Simulation summary

formula & method & interface energy [J/m²] \\
\hline
ZrNi$_{2}$Si$_{2}$/AlGaN$_{2}$(10-10) stack & r2SCAN & 1.72 \\
Nb3Rh on ZnO(10-10) & r2SCAN & -0.03 \\
Ti$_{5}$Si$_{3}$/Si(110) stack, with In segregation & r2SCAN & 0.83 \\
Ag$_{3}$Sn/3C-SiC(110) stack & r2SCAN & 2.26 \\